Simulation summary

## KRb₂TeH (P4/mmm), +2% uniaxial strain along [100]
SG4 results
energy relative to the unstrained cell: 1.181 meV/atom
uniaxial stress, positive in tension: 0.596 GPa

## MgH₄O₂I₂ (C2/m)
PBEsol results
static dielectric constant: 6

## Cd₄K₂Cs₂As₃P (Cm)
r²SCAN results
hole mass (harmonic mean over directions): 0.070 m_e
highest zone-centre vibration of the computed cell: 273.5 cm⁻¹
energy of mixing from CsKCd2P2 and CsKCd2As2 in the P-3m1 structure: 2.064 meV/atom

## Ag₈TiZrSc₂ (I4/mmm)
PBEsol+SOC results
density of states within about 0.4 eV of the Fermi level: 0.489 states/eV per atom
largest spin moment on one atom: 0.678 μB
largest orbital moment on one atom, in size: 0.002 μB

## Ru₃CoY₂P₄ (C222), +1% biaxial strain in the (001) plane
r²SCAN results
longest distance from Co to its first shell of neighbours: 2.297 Å
strain normal to the (001) plane: -0.472 %

## IrTiGeSi (P4mm), on the lattice of RuIrGeSi
r²SCAN results
calculated band gap: 0.0 eV

## KScS2 (R-3m)
HISS results
calculated band gap: 3.3 eV

## Ga₃AlP₃Sb (P3m1)
PBEsol results
formation energy: -0.3 eV per atom